Calculated properties

According to DFT (r2SCAN), HfTaPt10 (C2/m) (-3% biaxial strain in the (001) plane) (remark: doubtful) has a strain energy of 28.68 meV atom⁻¹.
According to SevenNet-l3i5 (machine-learned potential), hexagonal-diamond Ge ((11-20)-plane biaxial strain: -1.2%) has a strain energy of 2.146 meV atom⁻¹ and an average in-plane normal stress (+ tensile, − compressive) of -1.211 GPa.
According to PET-OMAD-S (machine-learned potential), ordered AlP0.2Sb0.8 (#82) ((001) biaxial strain, ε∥ = +2.4%, ε⊥ = 0) has a strain energy of 11.57 meV atom⁻¹ and an average in-plane normal stress (+ tensile, − compressive) of 2.715 GPa.
At the WC level, BeZn3Te4 (I-42m) (+2% biaxial strain in the (001) plane) shows a strain energy of 4.337 meV atom⁻¹ and an average in-plane normal stress (+ tensile, − compressive) of 1.409 GPa.
At the DFT-LDA level, YScInN3 (#107) ((001)-plane biaxial strain: +0.8%) shows a strain energy of 1.634 meV atom⁻¹ and an average in-plane normal stress (+ tensile, − compressive) of 2.561 GPa.
According to r²SCAN+D4+SOC, AgZn2InO4 (#121) (-2% uniaxial deformation along [110]) has a strain energy of 1.262 meV atom⁻¹ and a uniaxial stress (tension positive) of -1.486 GPa.
According to PET-OMat-S (machine-learned potential), KNaBa2Br6 (#146) ((0001)-plane biaxial strain: -0.75%) has a strain energy of 0.179 meV atom⁻¹ and an average in-plane normal stress (+ tensile, − compressive) of -0.113 GPa.
According to SevenNet-l3i5+D3(BJ) (machine-learned potential), stannite Cu2HgSnSe4 (+1.5% strain along [110], no Poisson relaxation) has a strain energy of 1.522 meV atom⁻¹ and a uniaxial stress (tension positive) of 1.317 GPa.
According to rVV10, 1T-HfS2 (P-3m1) (+4.5% shear strain between [1-100] and [11-20]) has a strain energy of 8.060 meV atom⁻¹ and a shear stress of 2.533 GPa.
According to EAM (force field), 4H hexagonal Ag ((0001)-plane biaxial strain: +2%) has a strain energy of 7.576 meV atom⁻¹ and an average in-plane normal stress (+ tensile, − compressive) of 3.350 GPa.
At the vdW-DF-cx level, K2CuIrH6 (#164) ((0001) biaxial strain, ε∥ = +1%, ε⊥ = 0) shows a strain energy of 0.479 meV atom⁻¹ and an average in-plane normal stress (+ tensile, − compressive) of 0.556 GPa.
At the rVV10 level, beta-InSe (P63/mmc) (-1% uniaxial strain along [11-20]) shows a strain energy of 0.436 meV atom⁻¹ and a uniaxial stress (tension positive) of -0.450 GPa.
At the r²SCAN+D3(BJ) level, PtN2O2 (#166) ((0001)-plane biaxial strain: +3%) shows a strain energy of 17.81 meV atom⁻¹ and an average in-plane normal stress (+ tensile, − compressive) of 7.203 GPa.
According to DFT (r2SCAN), Ga2BP3 (#156) ((0001)-plane biaxial strain: -2.25%) has a strain energy of 13.15 meV atom⁻¹ and an average in-plane normal stress (+ tensile, − compressive) of -5.566 GPa.
At the GFN1-xTB (tight binding) level, InAl3P2As2 (#115) (+1% uniaxial deformation along [110]) shows a strain energy of 0.331 meV atom⁻¹ and a uniaxial stress (tension positive) of 0.492 GPa.
At the SevenNet-l3i5 (machine-learned potential) level, B3 BeSe ((111)-plane biaxial strain: +2.4%) shows a strain energy of 10.36 meV atom⁻¹ and an average in-plane normal stress (+ tensile, − compressive) of 3.835 GPa.
At the DFT (r2SCAN) level, ordered Rb0.5Li0.5Br (#71) (-1.5% uniaxial deformation along [100]) shows a strain energy of 0.533 meV atom⁻¹ and a uniaxial stress (tension positive) of -0.362 GPa.
According to HSE12, Ga3Al2N4P (#160) ((10-10)-plane biaxial strain: -0.5%) has a strain energy of 0.613 meV atom⁻¹ and an average in-plane normal stress (+ tensile, − compressive) of -1.723 GPa.
At the DFT (PBEsol) level, ZnGeN2 (#166) ((10-10)-plane biaxial strain: +2%) shows a strain energy of 8.007 meV atom⁻¹ and an average in-plane normal stress (+ tensile, − compressive) of 4.442 GPa.
According to DFT-LDA, MgCd2HgSe4 (I-42m) (+1.2% biaxial strain in the (001) plane) has a strain energy of 1.071 meV atom⁻¹ and an average in-plane normal stress (+ tensile, − compressive) of 0.515 GPa.
At the PET-MAD-S 1.6 (machine-learned potential) level, Ra2AsI (R-3m) (-2% uniaxial strain along [11-20]) shows a strain energy of 1.549 meV atom⁻¹ and a uniaxial stress (tension positive) of -0.485 GPa.
According to DFT (r2SCAN), SnGeSi4 (I-4m2) (-1.5% biaxial strain in the (001) plane) has a strain energy of 5.009 meV atom⁻¹ and an average in-plane normal stress (+ tensile, − compressive) of -2.356 GPa.
At the PET-OMat-S (machine-learned potential) level, MgCd2Zn2S5 (#44) ((001)-plane biaxial strain: +0.5%) shows a strain energy of 0.226 meV atom⁻¹ and an average in-plane normal stress (+ tensile, − compressive) of 0.313 GPa.
According to PET-OMAD-S+D3(BJ) (machine-learned potential), ordered BeS0.5Se0.5 (#115) ((100)-plane biaxial strain: +1%) has a strain energy of 1.821 meV atom⁻¹ and an average in-plane normal stress (+ tensile, − compressive) of 1.929 GPa.
According to DFT (r2SCAN), ordered Ta0.5Nb0.5As2 (#8) (-3% uniaxial deformation along [001]) has a strain energy of 13.30 meV atom⁻¹ and a uniaxial stress (tension positive) of -7.750 GPa.
At the SCAN+rVV10 level, 1T-PtS2 ((10-10)-plane biaxial strain: -1.5%) shows a strain energy of 3.988 meV atom⁻¹ and an average in-plane normal stress (+ tensile, − compressive) of -1.666 GPa.
According to PET-MAD-S 1.6 (machine-learned potential), Mg3CdTe4 (P-43m) (-1.5% uniaxial strain along [111], other dimensions held) has a strain energy of 1.412 meV atom⁻¹ and a uniaxial stress (tension positive) of -0.912 GPa.
At the vdW-DF2 level, RaSr2Se3 (#164) ((11-20) biaxial strain, ε∥ = +2%, ε⊥ = 0) shows a strain energy of 7.238 meV atom⁻¹ and an average in-plane normal stress (+ tensile, − compressive) of 1.595 GPa.
According to r²SCAN+rVV10, NaSnBr3 (Cmc21) (+0.5% biaxial strain in the (010) plane) has a strain energy of 0.132 meV atom⁻¹ and an average in-plane normal stress (+ tensile, − compressive) of 0.133 GPa.
At the BLYP+D3(BJ) level, Mg2SeTe (P3m1) (-0.5% biaxial strain in the (0001) plane) shows a strain energy of 0.372 meV atom⁻¹ and an average in-plane normal stress (+ tensile, − compressive) of -0.407 GPa.
According to CHGNet 0.3.0 (machine-learned potential), Zn2Cd4SeTe5 (#156) ((0001)-plane biaxial strain: +1.5%) has a strain energy of 1.035 meV atom⁻¹ and an average in-plane normal stress (+ tensile, − compressive) of 0.339 GPa.
According to SevenNet-0 (machine-learned potential), CdCuOS (#129) ((100) biaxial strain, ε∥ = +1.5%, ε⊥ = 0) has a strain energy of 3.566 meV atom⁻¹ and an average in-plane normal stress (+ tensile, − compressive) of 2.321 GPa.